{"formula": "wurtzite AlN", "sg": "P63mc", "case": "Sb on N's site, charge +1, spin 1/2, about C3v symmetry, nucleus: Al with 4 N at 1.87 to 2.12 Å, 1 Sb at 2.55 Å and 3 Al at 2.61 Å, 2.55 Å from the atom with the most spin", "xc": "HSE06 hybrid DFT", "remark": "the isotropic part lacks core polarization", "isotropic hyperfine parameter a for ²⁷Al [MHz]": -27.8, "²⁷Al anisotropic hyperfine constant b (A∥ = a + 2b) [MHz]": 8.72}
{"formula": "α-Al2O3", "case": "substitutional Hf impurity at the Al site next to the Al vacancy (Hf_Al–V_Al), charge -3, spin 1/2, about C1 symmetry, nucleus: Al with 6 O at 1.81 to 2.00 Å, 3.42 Å from the atom with the most spin", "xc": "DD-PBE0 on HSE06 geometries", "remark": "the isotropic part lacks core polarization", "isotropic hyperfine parameter a for ²⁷Al [MHz]": 19.4, "²⁷Al anisotropic hyperfine constant b (A∥ = a + 2b) [MHz]": 0.86}